According to HSE, a niobium-on-hafnium substitution ($\mathrm{Nb_{Hf}}$) in m-HfO$_{2}$ (most favourable atomic arrangement for each defect charge) (remark: the supercell may bias an open shell's anisotropy; not checked against measurements) has a rate of change of formation energy with (001) in-plane biaxial tensile strain at charge 0 of 40 meV/% and a formation energy change per unit tensile strain under [100] uniaxial stress, defect charge 0 of 10 meV/%. According to RPA@PBEsol//r2SCAN+rVV10, the reaction HF(g) → HF(surface, split or whole) on initially bare Si$_{0.5}$Ge$_{0.5}$(100)-p(2×2) with buckled dimers after adsorption of 6.5 HF per nm² (1.23 nm² supercell) (remark: r2SCAN+rVV10 missed its lab check on metals; a rebuilt layer, which a real surface needn't reach; one random arrangement of the alloy) has an average ΔE of reaction over the coverage range from zero to the present coverage of -2.04 eV. According to rev-vdW-DF2, adsorbed CNH on the Al-terminated ZrAl$_{3}$(110) slab in the D0₂₃ structure has a net Bader charge of the adsorbate of -2.25 e, a work function shift on adsorption at 1 adsorbate per 1.47 nm² of -0.14 eV and an ω$_{max}$ of the adsorbate (harmonic) of 3281 cm-1. At the LAK on r2SCAN geometries level, an O atom (bonded to 1 Ga and 3 Zn; 2.21 Å from the defect) at interstitial H (charge -1; as a hydroxyl; nearest metals Ga at 2.4 Å, Ga at 2.6 Å, Zn at 2.6 Å, Zn at 2.8 Å and Zn at 3.0 Å) in a-Ga-Zn-O (cation ratio Ga:Zn = 1:2) (remark: such values missed their lab check; a learned potential made the glass; metals trap two of the electrons, and in HSE06 such forms are almost never as stable as charge +1) shows an oxygen-17 quadrupolar coupling C_Q of -2.45 MHz. At the rev-vdW-DF2 level, an ordered monolayer of the alcohol C8H18O (R-OH → RO* + H*, R = octyl, H* on a surface anion) on bare β-Ga2O3(010) (2.91 molecules per nm², 2 per cell) (remark: this kind of calculation missed its lab check; such tilts were far too large; includes a rearrangement of the surface) shows an avg. tail tilt vs. surface normal of 59.5 degrees. According to ωB97M-V//r2SCAN+rVV10, SiH$_{3}$Cl adsorbed on the clean m-ZrO$_{2}$($\bar{1}$11) surface (coverage 0.75 per nm², reacted: split into SiH3 (on O) and Cl (on Zr), 1 Si-Cl bond opened) (remark: not checked against measurements; other products may be lower) has an energy change on reactive adsorption of the gas-phase molecule (negative if exothermic) of -2.46 eV. At the r²SCAN level, an O atom (bonded to 3 In and 1 Zn; 3.23 Å from the defect) at an O vacancy (charge 0; the missing O was bonded to 1 In and 3 Zn; nearest metals In at 1.9 Å, Zn at 2.0 Å, Zn at 2.3 Å, Zn at 2.4 Å and In at 2.9 Å) in a-In-Zn-O (cation ratio In:Zn = 1:1) (remark: not checked against measurements; a learned potential made the glass; it may ionize in a larger cell; with the core hole its sign may differ) shows a ΔE$_{B}$(O 1s, initial state) with respect to the pristine-film O average of -0.06 eV and an initial-state contribution to the O 1s binding energy shift, referenced to the same atom with no defect present of -0.30 eV. At the DD-r2SCAN level, an oxygen-site vacancy complexed with a zinc-on-tin substitution ($\mathrm{V_{O}}$–$\mathrm{Zn_{Sn}}$) in rutile SnO$_{2}$ [P4$_{2}$/mnm, no. 136] (most favourable atomic arrangement for each defect charge) (remark: not checked against measurements) shows a double donor level (+2/+1) above E$_{v}$ of 0.73 eV, a pressure coefficient of the (+2/+1) charge transition level with respect to the valence band edge of -1 meV/GPa and a shift per unit pressure of the (+2/+1) trap depth measured from the conduction band edge, E$_{C}$ − E$_{T}$ of 54 meV/GPa.